Relaxed structures from a DFT study of O on As's site at the Ga core of the perfect 60° dislocation in GaAs (F-43m)

They can include metastable forms and reference structures, such as a clean host or a free molecule. Learned potentials proposed many of the starting structures, and made any amorphous part.

The defect in the dipole's cell (As287Ga288O, charge +1), relaxed in r2SCAN:
576
Lattice="18.9511 -19.7375 -0.8986 22.6495 19.7375 0.508 0 0 16.0337" pbc="T T T"
As 24.814 -0.416 -0.222
As 23.015 -3.701 0.014
Ga 18.34 -2.87 0
Ga 25.317 -2.859 0.019
Ga 23.182 -6.167 0.143
As 16.106 -3.748 0.086
As 20.644 -16.861 0.21
Ga 23.025 -16.024 0.207
As 23.187 -13.557 0.236
As 25.606 -10.272 0.232
Ga 20.929 -9.45 0.223
As 20.876 -6.988 0.164
As 27.956 -6.915 0.208
Ga 16.275 -6.19 0.224
As 30.336 -3.432 0.19
Ga 16.123 -16.042 0.268
As 16.276 -13.587 0.327
Ga 25.551 -12.764 0.252
Ga 18.58 -12.742 0.266
As 18.626 -10.285 0.267
Ga 27.951 -9.436 0.272
Ga 30.297 -5.989 0.273
Ga 14.076 -9.481 0.386
As 14.019 -7.058 0.39
Ga 11.652 -3.018 0.417
As 11.143 -0.644 0.39
As 11.791 -10.293 0.511
Ga 32.875 -2.74 0.495
Ga 9.489 -6.369 0.621
As 7.174 -7.046 0.725
As 9.478 -3.987 0.745
As 40.426 -0.443 0.664
As 33.499 -0.321 0.737
Ga 35.913 0.432 0.695
As 36.461 2.856 0.839
Ga 5.189 -2.845 0.875
Ga 1.198 0.442 1.048
Ga 32.139 3.968 1.008
Ga 34.449 7.038 0.961
As 5.714 -0.432 1.073
Ga 8.142 0.332 1.068
As 8.82 2.745 1.139
As 29.901 3.112 1.145
As 32.133 6.357 1.06
Ga 27.572 7.074 1.239
Ga 29.835 10.285 1.163
Ga 11.351 3.447 1.265
As 11.302 6 1.251
Ga 13.631 6.918 1.327
As 13.629 9.44 1.275
As 27.539 9.496 1.255
Ga 15.961 10.259 1.349
Ga 23.392 10.429 1.343
Ga 25.394 13.623 1.338
Ga 25.445 3.74 1.412
As 18.375 6.193 1.407
As 25.32 6.188 1.351
Ga 20.564 7.297 1.4
O 20.223 9.291 1.384
As 16.065 12.749 1.355
As 23.053 12.8 1.379
Ga 18.428 13.554 1.399
As 25.516 16.064 1.419
As 14.454 -0.531 1.547
As 16.259 2.86 1.464
As 23.198 2.891 1.507
Ga 18.567 3.711 1.494
As 18.62 16.012 1.46
Ga 20.992 16.86 1.466
Ga 16.683 0.404 1.67
Ga 23.611 0.438 1.738
As 21.361 -0.429 1.752
As 28.27 -0.354 1.775
As 19.522 -3.71 2.026
Ga 21.796 -2.874 1.988
As 26.602 -3.649 2.067
Ga 14.941 -2.921 2.073
Ga 28.947 -2.768 2.123
Ga 30.267 0.904 2.067
Ga 19.536 -16.024 2.222
Ga 22.039 -12.732 2.242
As 22.094 -10.266 2.23
Ga 24.424 -9.45 2.226
As 17.426 -7.012 2.228
As 24.39 -6.973 2.163
Ga 19.703 -6.167 2.16
Ga 26.715 -6.131 2.189
As 17.2 -16.89 2.259
As 19.709 -13.565 2.263
Ga 15.184 -12.733 2.346
As 29.112 -10.316 2.298
Ga 17.487 -9.459 2.277
As 31.474 -6.886 2.308
As 15.203 -10.298 2.375
Ga 12.882 -6.262 2.412
Ga 33.852 -6.126 2.448
As 12.758 -3.848 2.4
Ga 10.651 -9.522 2.54
As 34.014 -3.643 2.505
As 10.624 -7.124 2.599
Ga 36.451 -2.877 2.573
As 36.97 -0.447 2.689
Ga 39.351 0.414 2.678
Ga 6.097 -6.199 2.755
Ga 8.471 -3.093 2.792
Ga 32.569 0.728 2.786
As 6.167 -3.77 2.855
Ga 35.464 3.78 2.864
As 35.542 6.203 2.944
As 2.271 -0.416 3.045
As 33.17 3.083 2.981
As 9.055 -0.726 3.095
Ga 4.652 0.438 3.077
As 5.203 2.865 3.107
Ga 7.651 3.621 3.139
Ga 31.001 7.115 3.089
As 30.972 9.517 3.147
Ga 19.54 10.1 3.102
Ga 28.76 3.904 3.167
As 7.755 6.114 3.163
As 28.72 6.312 3.228
Ga 10.132 6.891 3.236
As 12.66 2.701 3.308
As 21.819 6.279 3.345
Ga 24.144 6.983 3.345
As 17.173 9.417 3.325
Ga 12.478 10.321 3.264
Ga 26.431 10.324 3.274
As 19.608 12.612 3.322
As 26.443 12.754 3.333
Ga 13.145 0.232 3.428
As 26.594 2.919 3.424
Ga 14.977 3.63 3.426
As 14.848 6.112 3.359
Ga 17.162 6.95 3.403
As 24.124 9.441 3.386
Ga 21.894 13.555 3.413
Ga 24.434 16.889 3.443
As 19.758 2.878 3.523
Ga 22.004 3.778 3.457
As 22.097 16.011 3.454
As 17.902 -0.433 3.721
Ga 20.161 0.424 3.715
Ga 27.04 0.501 3.727
As 24.817 -0.419 3.783
As 23.016 -3.702 4.023
Ga 18.341 -2.872 4.008
Ga 25.319 -2.862 4.027
As 16.106 -3.749 4.095
As 20.645 -16.862 4.218
Ga 23.025 -16.024 4.215
As 23.188 -13.557 4.245
As 25.607 -10.272 4.242
Ga 20.93 -9.451 4.232
As 20.877 -6.989 4.173
As 27.959 -6.915 4.218
Ga 16.275 -6.191 4.232
Ga 23.183 -6.168 4.152
As 30.337 -3.433 4.2
Ga 16.123 -16.042 4.277
As 16.276 -13.588 4.336
Ga 25.551 -12.764 4.262
Ga 18.58 -12.742 4.274
As 18.626 -10.286 4.276
Ga 27.952 -9.436 4.283
Ga 30.3 -5.989 4.282
Ga 14.075 -9.482 4.395
As 14.019 -7.059 4.399
Ga 11.65 -3.019 4.426
As 11.14 -0.645 4.399
As 11.791 -10.295 4.522
Ga 32.875 -2.743 4.503
Ga 9.486 -6.37 4.63
As 7.17 -7.048 4.736
As 40.428 -0.448 4.669
As 33.5 -0.322 4.746
Ga 35.913 0.432 4.705
As 9.476 -3.988 4.754
As 36.461 2.855 4.849
Ga 5.178 -2.851 4.885
Ga 32.138 3.968 5.018
Ga 34.449 7.036 4.971
As 5.713 -0.437 5.082
Ga 8.141 0.331 5.077
Ga 1.199 0.441 5.055
As 8.821 2.745 5.148
As 32.132 6.356 5.07
As 29.9 3.112 5.155
Ga 27.552 7.074 5.242
Ga 29.819 10.284 5.17
Ga 11.354 3.45 5.275
As 11.307 6.003 5.262
Ga 13.638 6.922 5.341
As 13.672 9.444 5.275
As 20.654 9.435 5.264
As 27.52 9.495 5.271
Ga 16.023 10.27 5.348
Ga 25.432 3.745 5.418
As 18.398 6.158 5.411
As 25.297 6.193 5.355
Ga 20.709 6.986 5.412
Ga 22.942 10.299 5.371
As 16.072 12.749 5.351
As 23.036 12.744 5.395
Ga 18.45 13.478 5.364
Ga 25.342 13.599 5.354
As 18.638 15.963 5.442
As 25.508 16.046 5.43
As 16.244 2.835 5.472
As 23.183 2.902 5.487
Ga 18.542 3.694 5.504
Ga 20.996 16.852 5.471
As 14.445 -0.545 5.554
Ga 16.673 0.387 5.679
Ga 23.606 0.449 5.732
As 21.36 -0.43 5.761
As 28.269 -0.354 5.785
As 19.522 -3.711 6.034
Ga 21.796 -2.874 5.997
As 26.603 -3.65 6.076
Ga 14.936 -2.93 6.082
Ga 28.949 -2.768 6.132
Ga 30.266 0.904 6.079
Ga 19.537 -16.025 6.23
As 22.095 -10.266 6.239
Ga 24.425 -9.45 6.236
As 17.425 -7.013 6.236
As 24.391 -6.973 6.172
Ga 19.702 -6.168 6.168
Ga 26.717 -6.131 6.198
As 17.201 -16.893 6.266
As 19.71 -13.566 6.271
Ga 22.039 -12.733 6.25
As 29.127 -10.314 6.302
Ga 17.487 -9.461 6.285
As 31.485 -6.887 6.315
Ga 15.183 -12.736 6.355
As 15.203 -10.3 6.384
Ga 12.878 -6.267 6.421
As 12.754 -3.854 6.408
Ga 10.641 -9.524 6.546
Ga 33.864 -6.128 6.459
As 34.021 -3.647 6.51
As 10.62 -7.126 6.607
Ga 36.465 -2.903 6.563
As 36.977 -0.465 6.687
Ga 39.354 0.409 6.683
Ga 6.081 -6.204 6.763
Ga 8.466 -3.095 6.8
Ga 32.57 0.726 6.795
As 6.162 -3.775 6.864
Ga 35.465 3.774 6.876
As 33.169 3.081 6.991
As 35.542 6.198 6.954
As 9.051 -0.728 7.105
As 2.272 -0.414 7.054
Ga 4.652 0.439 7.084
As 5.205 2.866 7.115
Ga 7.653 3.623 7.147
Ga 30.991 7.114 7.094
Ga 28.752 3.907 7.173
As 7.758 6.115 7.172
As 28.707 6.315 7.232
Ga 10.135 6.893 7.245
As 30.961 9.516 7.154
As 12.663 2.703 7.317
Ga 12.501 10.32 7.264
Ga 19.504 10.255 7.339
Ga 26.38 10.313 7.286
As 26.43 12.745 7.338
Ga 13.145 0.232 7.436
As 26.586 2.92 7.429
Ga 14.98 3.634 7.434
As 14.872 6.12 7.364
As 21.871 6.165 7.421
Ga 17.199 6.958 7.405
Ga 24.147 7.008 7.368
As 17.181 9.435 7.365
As 24.096 9.458 7.352
As 19.582 12.713 7.398
Ga 21.903 13.568 7.408
Ga 24.435 16.893 7.45
As 19.757 2.862 7.529
Ga 22.028 3.708 7.499
As 22.1 16.021 7.467
As 17.895 -0.445 7.73
Ga 20.152 0.415 7.724
Ga 27.034 0.502 7.734
As 24.811 -0.418 7.785
As 23.015 -3.702 8.031
Ga 18.337 -2.879 8.016
Ga 25.317 -2.858 8.032
As 16.103 -3.756 8.103
As 20.645 -16.86 8.227
Ga 23.026 -16.023 8.224
As 25.614 -10.27 8.249
Ga 20.928 -9.451 8.24
As 20.876 -6.989 8.181
As 27.963 -6.913 8.227
Ga 16.272 -6.196 8.24
Ga 23.182 -6.167 8.16
As 30.341 -3.433 8.209
Ga 16.123 -16.048 8.285
As 16.276 -13.592 8.344
As 23.189 -13.556 8.253
Ga 25.552 -12.762 8.27
Ga 18.579 -12.744 8.283
As 18.625 -10.288 8.284
Ga 27.962 -9.434 8.29
Ga 30.308 -5.99 8.291
Ga 14.072 -9.485 8.402
As 14.017 -7.062 8.406
Ga 11.649 -3.021 8.433
As 11.139 -0.647 8.404
As 11.787 -10.295 8.526
Ga 32.885 -2.747 8.512
Ga 9.481 -6.371 8.637
As 7.166 -7.049 8.742
As 40.428 -0.442 8.681
Ga 35.922 0.408 8.712
As 9.474 -3.989 8.762
As 33.504 -0.327 8.754
Ga 5.174 -2.853 8.893
As 36.464 2.839 8.856
Ga 32.133 3.969 9.025
Ga 34.444 7.036 8.977
As 5.71 -0.438 9.09
Ga 8.138 0.331 9.086
Ga 1.199 0.443 9.064
As 32.126 6.357 9.076
As 8.822 2.745 9.156
As 29.894 3.116 9.162
Ga 29.808 10.283 9.179
Ga 11.354 3.451 9.283
As 11.313 6.003 9.268
Ga 13.648 6.922 9.345
Ga 27.554 7.078 9.256
As 13.666 9.444 9.294
As 27.511 9.498 9.272
Ga 25.434 3.747 9.429
As 18.397 6.151 9.425
As 25.304 6.194 9.369
Ga 20.698 6.987 9.42
As 20.656 9.445 9.395
Ga 16.01 10.269 9.368
Ga 22.958 10.282 9.368
As 23.031 12.737 9.398
As 16.069 12.753 9.373
Ga 18.428 13.537 9.415
Ga 25.334 13.595 9.357
As 25.506 16.044 9.437
As 16.246 2.834 9.48
As 23.199 2.869 9.524
Ga 18.546 3.685 9.509
As 18.63 15.999 9.476
Ga 20.999 16.86 9.483
As 14.444 -0.546 9.562
Ga 16.671 0.385 9.686
As 21.359 -0.435 9.769
As 28.265 -0.352 9.792
Ga 23.613 0.43 9.753
As 19.52 -3.715 10.043
Ga 21.793 -2.876 10.005
As 26.6 -3.643 10.085
Ga 14.936 -2.931 10.089
Ga 28.947 -2.766 10.139
Ga 30.263 0.906 10.079
Ga 19.536 -16.025 10.239
As 22.095 -10.266 10.246
Ga 24.425 -9.449 10.241
As 17.424 -7.015 10.245
As 24.391 -6.971 10.179
Ga 19.701 -6.17 10.177
Ga 26.716 -6.127 10.205
As 17.201 -16.893 10.277
As 19.709 -13.566 10.28
Ga 22.039 -12.732 10.258
As 29.127 -10.314 10.315
Ga 17.485 -9.462 10.292
As 31.484 -6.887 10.33
Ga 15.182 -12.736 10.361
As 15.201 -10.301 10.39
Ga 12.878 -6.268 10.428
As 12.754 -3.856 10.416
Ga 33.864 -6.129 10.477
As 34.021 -3.647 10.528
Ga 10.644 -9.525 10.553
As 10.62 -7.127 10.613
Ga 36.465 -2.906 10.603
As 36.977 -0.466 10.713
Ga 39.354 0.409 10.697
Ga 6.082 -6.203 10.769
Ga 8.466 -3.095 10.808
Ga 32.567 0.726 10.798
As 6.162 -3.774 10.871
Ga 35.464 3.774 10.876
As 33.169 3.081 10.995
As 35.541 6.199 10.957
As 9.051 -0.727 11.112
As 2.271 -0.413 11.062
Ga 4.651 0.44 11.092
As 5.205 2.866 11.124
Ga 30.993 7.114 11.105
Ga 7.653 3.623 11.155
Ga 28.753 3.908 11.185
As 7.758 6.115 11.179
As 28.71 6.316 11.244
As 30.965 9.516 11.157
As 12.664 2.704 11.325
Ga 10.136 6.893 11.25
Ga 12.5 10.32 11.282
Ga 26.383 10.314 11.292
As 26.43 12.746 11.342
Ga 13.147 0.233 11.445
As 26.587 2.922 11.441
Ga 14.981 3.634 11.44
As 14.872 6.121 11.373
As 21.871 6.167 11.43
Ga 17.199 6.958 11.418
Ga 24.148 7.01 11.377
As 17.184 9.436 11.389
As 24.098 9.459 11.368
As 19.583 12.714 11.425
Ga 21.904 13.568 11.407
As 19.757 2.863 11.539
Ga 22.028 3.712 11.517
Ga 19.507 10.256 11.453
As 22.101 16.021 11.478
Ga 24.435 16.894 11.455
As 17.896 -0.444 11.738
Ga 20.153 0.416 11.73
Ga 27.035 0.505 11.744
As 24.809 -0.409 11.811
As 23.014 -3.701 12.039
Ga 18.337 -2.878 12.024
Ga 25.315 -2.853 12.047
As 16.102 -3.755 12.112
As 20.645 -16.861 12.236
Ga 23.025 -16.023 12.231
Ga 20.929 -9.45 12.248
As 20.876 -6.988 12.189
As 27.958 -6.913 12.233
Ga 16.272 -6.195 12.248
Ga 23.182 -6.166 12.168
As 30.336 -3.432 12.215
Ga 16.123 -16.043 12.293
As 23.188 -13.556 12.261
Ga 25.551 -12.763 12.277
Ga 18.58 -12.742 12.291
As 18.625 -10.286 12.292
As 25.607 -10.271 12.256
Ga 27.951 -9.435 12.294
Ga 30.3 -5.988 12.298
As 16.276 -13.588 12.352
Ga 14.074 -9.484 12.41
As 14.017 -7.062 12.415
Ga 11.652 -3.021 12.441
As 11.141 -0.647 12.41
As 11.789 -10.296 12.533
Ga 32.875 -2.742 12.521
Ga 9.487 -6.37 12.644
As 7.172 -7.047 12.746
As 40.428 -0.448 12.693
Ga 35.913 0.432 12.718
As 9.477 -3.988 12.769
As 33.498 -0.321 12.761
Ga 5.178 -2.851 12.9
As 36.461 2.855 12.862
Ga 32.137 3.967 13.032
Ga 34.448 7.035 12.984
As 5.71 -0.436 13.098
Ga 8.137 0.332 13.093
Ga 1.198 0.441 13.073
As 32.132 6.356 13.083
As 8.821 2.745 13.164
As 29.899 3.112 13.168
Ga 29.827 10.285 13.185
Ga 11.354 3.45 13.29
As 11.307 6.003 13.275
Ga 13.639 6.922 13.348
Ga 27.556 7.076 13.269
As 13.673 9.443 13.313
As 27.53 9.497 13.269
Ga 25.435 3.749 13.44
As 18.398 6.159 13.439
As 25.301 6.197 13.38
Ga 20.708 6.99 13.429
Ga 16.026 10.269 13.389
Ga 22.948 10.3 13.367
As 16.073 12.748 13.394
As 23.038 12.745 13.401
Ga 25.344 13.6 13.359
As 25.508 16.047 13.443
As 16.246 2.836 13.488
Ga 18.543 3.695 13.514
As 20.66 9.439 13.53
Ga 18.45 13.477 13.465
As 18.639 15.962 13.51
Ga 20.997 16.852 13.495
As 14.447 -0.543 13.571
As 23.183 2.916 13.563
Ga 16.674 0.389 13.694
As 21.36 -0.427 13.777
As 28.268 -0.353 13.8
Ga 23.604 0.459 13.775
Ga 21.796 -2.871 14.013
As 19.522 -3.709 14.051
As 26.601 -3.647 14.092
Ga 14.937 -2.928 14.097
Ga 28.947 -2.767 14.148
Ga 30.265 0.905 14.093
Ga 19.536 -16.024 14.248
As 24.389 -6.972 14.188
Ga 19.702 -6.166 14.186
Ga 26.714 -6.13 14.213
As 17.2 -16.89 14.285
As 19.709 -13.565 14.288
Ga 22.039 -12.732 14.266
As 22.094 -10.266 14.255
As 29.112 -10.316 14.318
Ga 17.487 -9.459 14.301
Ga 24.423 -9.45 14.25
As 17.425 -7.012 14.253
As 31.475 -6.886 14.334
Ga 15.183 -12.733 14.371
As 15.203 -10.298 14.4
Ga 12.879 -6.266 14.437
As 12.755 -3.853 14.425
Ga 33.852 -6.126 14.486
As 34.014 -3.642 14.532
Ga 10.649 -9.524 14.562
As 10.622 -7.126 14.622
Ga 36.452 -2.877 14.594
As 36.97 -0.447 14.711
Ga 39.352 0.414 14.703
Ga 6.101 -6.196 14.776
Ga 8.474 -3.091 14.815
Ga 32.569 0.728 14.81
As 6.169 -3.769 14.878
Ga 35.464 3.78 14.887
As 33.17 3.083 15.005
As 35.542 6.203 14.968
As 9.056 -0.725 15.119
As 2.27 -0.415 15.071
Ga 4.651 0.439 15.1
As 5.203 2.866 15.132
Ga 31.001 7.115 15.112
Ga 7.651 3.622 15.162
Ga 28.76 3.904 15.191
As 7.755 6.114 15.187
As 28.72 6.312 15.25
As 30.972 9.516 15.167
As 12.662 2.702 15.334
Ga 10.132 6.891 15.258
As 24.145 9.445 15.328
Ga 12.478 10.321 15.28
Ga 26.446 10.327 15.295
As 26.447 12.756 15.345
As 26.594 2.919 15.445
Ga 14.979 3.632 15.448
As 14.85 6.114 15.377
Ga 17.165 6.952 15.421
Ga 24.15 6.989 15.399
As 17.185 9.419 15.43
Ga 21.896 13.557 15.402
Ga 13.148 0.233 15.454
As 19.759 2.88 15.546
As 21.824 6.29 15.503
As 19.609 12.618 15.501
As 22.097 16.012 15.491
Ga 24.434 16.891 15.461
Ga 22.004 3.786 15.562
As 17.902 -0.432 15.747
Ga 20.161 0.426 15.741
Ga 19.55 10.107 15.695
Ga 27.039 0.501 15.752
